Task: estimate the DFT-r2SCAN result for LaRh3As (space group I4mm).
Answer: enthalpy of formation -0.8 eV atom⁻¹

Q: What does DFT-r2SCAN give for YBaSi₂ (space group Cmcm)?
A: The K0 is 51 GPa.

Task: estimate the DFT-HSE06 result for HoLiNa₂Cl₆ (space group R3) (remark: 4f levels left out).
Answer: calculated min. direct gap 6.96 eV

Q: What does r²SCAN+rVV10 give for BiAsO₃ (space group P2₁/m)?
A: The energy above the convex hull is 98 meV/atom, the cohesive energy per atom is 4.13 eV atom⁻¹, the volumetric mass density is 6.84 g/cm^3 and the formation energy with SOC is -1.207 eV atom⁻¹.

Q: What does DFT-r2SCAN give for HoCo6Ge6 (space group P6/mmm)?
A: The L* is 74, the a* is -1, the colour coordinate b* is 0.00 and the C*ab is 1.

Q: What does DFT-r2SCAN give for WLaN₃ (space group R3m)?
A: The enthalpy of formation is -1.2 eV atom⁻¹.

Task: estimate the DFT-r2SCAN result for V3PtB4 (space group Pmmm).
Answer: V/N 9 Å³/atom

Task: estimate the r²SCAN+U+rVV10 result for MnCrI4 (space group C2/m).
Answer: me* (20° from [10−1]) 0.75 mₑ, electron effective mass me* along the b direction 0.84 mₑ and electron effective mass m* along a direction tilted 23° from the reciprocal axis a* 1.2 mₑ

Task: estimate the r²SCAN with spin–orbit coupling result for Ba2Ag2S3 (space group C2/m).
Answer: magnitude of the valence-band spin splitting 0.00 meV, VB spin-splitting coefficient α 0.00 eV Å, conduction-band spin splitting Δc 0.00 meV and spin-splitting parameter α of the conduction band 0.00 eV Å

Task: estimate the DFT-r2SCAN result for NbTiB₄ (space group P6/mmm).
Answer: modulus of elasticity in shear 249 GPa, Young's modulus E 575 GPa, lateral contraction ratio ν 0.16, volumetric mass density 5.75 g/cm^3, incompressibility K 276 GPa and Ranganathan–Ostoja-Starzewski anisotropy index 0.17

Q: What does DFT-r2SCAN give for Ru₅Ta₄Sc (space group P4/mmm)?
A: The average QTAIM charge of Sc is 1.53 e, the average QTAIM charge of Ta is 1.22 e and the average QTAIM charge of Ru is -1.28 e.

Task: estimate the r²SCAN+U result for V₃Tl₄F₁₀ (space group I4/mmm).
Answer: magnitude of ms(V) with SOC 2.25 μ_B

Task: estimate the DFT-r2SCAN result for La4Al (space group I4/m).
Answer: bare plasma frequency ωpl 3.64 eV, square root of the mean-square Fermi velocity 3.91 ×10⁵ m/s, resistivity–mean free path product (ρλ) 15.4 ×10⁻¹⁶ Ω m², smallest principal plasma frequency 3.25 eV, highest plasma frequency ωp in any direction 4.31 eV and product of resistivity and electron mean free path along the most favourable axis 10.9 ×10⁻¹⁶ Ω m²

Q: What does r²SCAN shifted to the HSE06 gap with spin–orbit coupling give for ordered Mg₀.₂₅Hg₀.₇₅Te (space group P-43m)?
A: The absorption coefficient at 589 nm from direct transitions is 15 per μm and the limiting efficiency of a 0.5-micrometre-thick solar cell based on the direct absorption spectrum is 15.1 %.

Q: What does DFT-r2SCAN give for Cr₂BiAgO₈ (space group I-4)?
A: The average QTAIM charge of Ag is 0.89 e, the average QTAIM charge of Bi is 2.17 e, the average QTAIM charge of Cr is 2.20 e and the average QTAIM charge of O is -0.93 e.

Q: What does DFT-r2SCAN give for SnAuLi₂ (space group F-43m)?
A: The interband ε2 at 3 eV is 9.8 and the interband ε2 at 5 eV is 7.4.

Task: estimate the r²SCAN+U result for VMgP₂O₇ (space group P-1).
Answer: electric field gradient Vzz at Mg -1.80 ×10²¹ V/m², quadrupole asymmetry parameter for magnesium 0.49, absolute value of eQV_zz/h at the magnesium nucleus 8.68 MHz, highest nuclear quadrupole resonance frequency of magnesium 2.50 MHz, electric field gradient Vzz at V 4.12 ×10²¹ V/m² and quadrupole asymmetry parameter for vanadium 0.61

Q: What does DFT-r2SCAN give for Sc5Co2Pt (space group I4/mcm)?
A: The average Co spin magnetic moment within the atomic sphere is 0.68 μ_B.

Q: What does DFT-r2SCAN give for Ti₆BN₃ (space group P2₁/m)?
A: The interband ε2 at 3 eV is 15 and the interband ε2 at 5 eV is 8.7.

Task: estimate the r²SCAN shifted to the HSE06 gap result for Cs₂Cr₂UO₁₅N₂ (space group P-1).
Answer: lowest photon energy with direct absorption coefficient α_dir ≥ 1 μm⁻¹ 3.96 eV, calculated absorption onset energy minus bandgap 0.00 eV, lowest photon energy with direct absorption coefficient α_dir ≥ 10 μm⁻¹ 4.19 eV, absorption coefficient at 589 nm from direct transitions 0.00 per μm and limiting efficiency of a 0.5-micrometre-thick solar cell based on the direct absorption spectrum 0.0 %

Task: estimate the DFT-HSE06 result for InAgGeTe₄ (space group I-4).
Answer: calculated bandgap 1.4 eV

Q: What does r²SCAN+U give for PtFeO₂ (space group R-3m)?
A: The bare plasma frequency ωpl is 4.21 eV, the square root of the mean-square Fermi velocity is 8.87 ×10⁵ m/s, the resistivity–mean free path product (ρλ) is 25.1 ×10⁻¹⁶ Ω m², the smallest principal plasma frequency is 0.54 eV, the highest plasma frequency ωp in any direction is 5.14 eV and the product of resistivity and electron mean free path along the most favourable axis is 16.9 ×10⁻¹⁶ Ω m².

Task: estimate the r²SCAN+U result for Ir₂NiO₆ (space group P4₂/mnm).
Answer: Pugh's ductility index (B/G) 2.36, P-wave velocity VP 6.23 km/s, transverse sound velocity 3.24 km/s, average sound velocity 3.63 km/s, Debye temperature 495 K and minimum lattice thermal conductivity 1.5 W/(m K)

Q: What does DFT-r2SCAN give for YAu2Ga4 (space group Pnma)?
A: The DOS at EF is 0.25 per eV per atom.

Task: estimate the DFT-r2SCAN result for SnMnCu₂SeS₃ (space group Cm).
Answer: separation of the two highest valence bands in the VBM spin channel 0.01 eV

Task: estimate the DFT-r2SCAN result for Sc3Pd4Al4 (space group Immm).
Answer: PDOS(EF) of scandium 3d orbitals per eV per atom of Sc 1.30, PDOS(EF) of palladium 4d orbitals per eV per atom of Pd 0.17 and PDOS(EF) of aluminum 3p orbitals per eV per atom of Al 0.44

Q: What does DFT-r2SCAN give for skutterudite-type NiP₃?
A: The volume-specific absorption cross-section σ_abs/V of a small sphere in H₂O (400–700 nm) is 9.3 μm²/μm³ and the volume-specific absorption cross-section σ_abs/V of a small sphere in H₂O (700–1350 nm) is 6.1 μm²/μm³.

Q: What does DFT-r2SCAN give for Sn-119 Mossbauer data on Sn₂Ti₃HfC₂ (space group P3m1)?
A: The average Mössbauer isomer shift (IS) referenced to CaSnO₃ or SnO₂ is 2.04 mm/s.

Q: What does DFT-r2SCAN give for Mn3Pd12Zn (space group P4/mmm)?
A: The DOS at EF is 0.86 per eV per atom.

Task: estimate the r²SCAN+U shifted to the HSE06 gap result for Fe₂YGdO₆ (space group Pmc2₁).
Answer: refractive index along the a axis at 589 nm 2.25, refractive index along the b axis at 589 nm 2.28 and RI at 589 nm (along c) 2.30

Q: What does DFT-r2SCAN give for PtHf₄N₂ (space group Cmcm)?
A: The number of electrons in occupied 5d states per Hf atom is 2.7, the normalized first moment of the occupied Hf 5d projected density of states about EF is -3.12 eV, the number of electrons in occupied 5d states per Pt atom is 8.7, the normalized first moment of the occupied Pt 5d projected density of states about EF is -4.44 eV, the number of electrons in occupied 2p states per N atom is 4.1 and the normalized first moment of the occupied N 2p projected density of states about EF is -5.32 eV.

Task: estimate the DFT-r2SCAN result for ordered Zr₀.₅Ti₀.₅Ga (space group Pmmm).
Answer: number of electrons in occupied 4d states per Zr atom 3.2, normalized first moment of the occupied Zr 4d projected density of states about EF -2.07 eV, number of electrons in occupied 3d states per Ti atom 2.9, normalized first moment of the occupied Ti 3d projected density of states about EF -1.68 eV, number of electrons in occupied 4s states per Ga atom 1.1 and normalized first moment of the occupied Ga 4s projected density of states about EF -6.99 eV